* Mn5Al3 in Im-3m: r2SCAN+rVV10 formation energy from the elements -0.2 eV per atom
* SiPdGe in #189: GGA-PBEsol formation energy from the elements 0.0 eV per atom
* Mg₂HgSeTe₂ in #8: GGA-PBEsol formation energy from the elements -0.7 eV per atom
* NaIn₂I₃ in #71: SCAN+rVV10 formation energy from the elements -1.0 eV per atom
* KLiO in #129: RPA@r2SCAN formation energy from the elements -1.6 eV per atom
* InAl6P4Sb3 in Cm: vdW-DF-C09 (remark: doubtful: it includes the strain energy of another functional's geometry) formation energy from the elements -0.3 eV per atom
* Y₃PdNiCuAl₃ in #174: GGA-PBEsol formation energy from the elements -0.7 eV per atom
* V₂PtS₄Se₂ in #156: rVV10 formation energy from the elements -0.7 eV per atom
* Cs₂NaTaTe₂Se₂ in #5: TM formation energy from the elements -0.9 eV per atom
* Cs₂CdH₄ in #139: WC formation energy from the elements -0.3 eV per atom
* Ba₂ZnPb in #225: MS1 formation energy from the elements -0.5 eV per atom
* Ti₂MoZn₃ in #123: GGA-PBEsol formation energy from the elements -0.1 eV per atom